Computed values

r²SCAN gives Mg₄SSeTe₂ (No. 156) a hole effective mass (harmonic mean over directions) of 0.563 m₀.
r²SCAN+rVV10 predicts that AuInYZn (No. 216) has a near-Fermi-level density of states (DOS, window half-width ≈ 0.2 eV) of 0.296 states/eV per atom and an average electron speed at the Fermi level of 10.04 10⁵ m/s.
HSEsol predicts that TiNb5Sb2 (P-4m2) has a near-Fermi-level density of states (DOS, window half-width ≈ 0.2 eV) of 0.719 states/eV per atom.
r²SCAN predicts that AgAlSeTe (Cc) has a mean electronic dielectric constant ε∞ of 6.890 and a mean long-wavelength refractive index of 2.625.
HSE06 gives Y3Ru2Au (P4/mmm) a K0 of 107 GPa.
HLE17 predicts that KNaSSe (No. 156) has an electron band mass of 0.35 m₀.
r²SCANh+SOC predicts that AlAsBi₄In₄ (No. 160) (in the unit cell of In₄AlAsSb₄) has a calculated band gap of 0.20 eV.
WC gives lanthanum yttrium oxide (No. 148) an E_f of -3.60 eV per atom.
r²SCAN predicts that CeCoGe₃ (No. 42) has a c of 9.693 Å, a volumetric mass density of 7.773 g/cm3, a nearest-neighbor distance averaged over all atoms of 2.451 Å and an average distance from Ge to the nearest atom of 2.300 Å.
r²SCAN+SOC gives Mg3Ir2RhGa3 (P-62m) a near-Fermi-level density of states (DOS, window half-width ≈ 0.2 eV) of 0.366 states/eV per atom.
LDA gives CdCu₂S₄Ti (No. 121) an electron band mass of 0.81 m₀.
SG4 gives I₅In₄Rb (No. 87) a calculated band gap of 1.70 eV.